Calculated properties

(101) surface of α-cristobalite SiO₂ with 4.9 Q³ silanols per nm², reaction O-AlMe2* + Me2NNH2 → O-AlMe(NHNMe2)* + CH4 (co-reactant's ligand exchange; following O-H* + AlMe3 → O-AlMe2* + CH4; the grafted Al is bonded to one O and one OH of the surface), 1.63 nm² supercell by RPBE//r2SCAN+rVV10 (remark: not checked against measurements; includes a rearrangement of the surface) → adsorption energy before reaction (negative if bound) -0.53 eV